Computed values

C₁₅H₈F₂O (Pmn2₁) by r2SCAN+rVV10 => density of states effective mass for electrons 12 mₑ, effective density of states for electrons at T = 300 K 1e+21 per cm³, energy separation between the two lowest conduction bands 0.00 eV, m_dh* 20 mₑ, effective DOS N_v (T = 300 K) 2.2e+21 per cm³, splitting of the top two valence bands 0.00 eV
C11H18N8O3 (Pmn21) by r2SCAN+rVV10 => density of states effective mass for electrons 9.4 mₑ, effective density of states for electrons at T = 300 K 7.2e+20 per cm³, energy separation between the two lowest conduction bands 0.00 eV, hole effective mass m_p* 19 mₑ, m_dh* 15 mₑ, effective DOS N_v (T = 300 K) 1.4e+21 per cm³